{"formula": "H2SO5-mediated Si–Si oxidation in water at the Si(OH)F-Si edge unit of a Si(100) cluster model (ten-atom Si cage, dangling bonds saturated with hydrogen)", "case": "microsolvated by 3 additional waters, 1 M etchant with its components preassociated, oxidation via a stepwise route", "xc": "ωB97M-V/SMD//B3LYP-D4", "remark": "this method missed its lab check", "free energy of the pre-reaction complex with respect to the isolated reactants at 25 °C [kJ/mol]": 17.3, "relative Gibbs energy of TS1 (Si-O bond forming and H transfer, 25 °C, separated reactants taken as zero) [kJ/mol]": 61.0, "G(adduct intermediate) − G(separated reactants) at 25 °C [kJ/mol]": 56.6, "Gibbs free energy change from the separate reactants to transition state 2 (Si–O bond formation, Si–Si and O–O bond rupture, H transfer) at 25 °C [kJ/mol]": 70.2, "ΔGPC relative to isolated reactants (T = 25 °C) [kJ/mol]": -511.0}
{"formula": "gaseous SnH2Cl2", "case": "name: dichlorodihydridotin", "xc": "G0W0@ωB97X-D3(BJ)//ωB97X-D3(BJ)", "ionisation energy of occupied level 1, counted from the highest, degenerate levels grouped [eV]": 11.6}